Calculated properties

* Ca(SH)Cl in C2/m, no. 12: r2SCAN+rVV10 electron occupation of the 1s subshell per hydrogen atom 0.6, VBM-referenced center of mass of the occupied H 1s partial DOS -5.83 eV, electron occupation of the 3p subshell per sulfur atom 5.0, VBM-referenced center of mass of the occupied S 3p partial DOS -1.55 eV, electron occupation of the 3p subshell per chlorine atom 5.8, VBM-referenced center of mass of the occupied Cl 3p partial DOS -2.48 eV
* RbSr₂Ta₃O₁₀ in P4/mmm, no. 123: r2SCAN minimum tantalum–oxygen bond distance d_min 1.77 Å, minimum strontium–oxygen bond distance d_min 2.61 Å, minimum rubidium–oxygen bond distance d_min 3.16 Å
* Rb₂Hg₃Sn₂S₈ in P2₁/c, no. 14: r2SCAN+rVV10 B/G ratio 2.23, speed of longitudinal sound waves 2.59 km s⁻¹, shear wave velocity 1.37 km s⁻¹, Debye sound velocity vD 1.53 km s⁻¹, Debye temperature 148 K, κ_min 0.31 W/mK
* AuSi in Cmcm, no. 63: r2SCAN ħω_p 1.27 eV, rms electron group velocity at EF 5.85 ×10⁵ m/s, resistivity–mean free path product (ρλ) 184 ×10⁻¹⁶ Ω m², minimum plasma frequency 0.86 eV, max. plasma freq. 1.48 eV, best-axis ρλ 136 ×10⁻¹⁶ Ω m²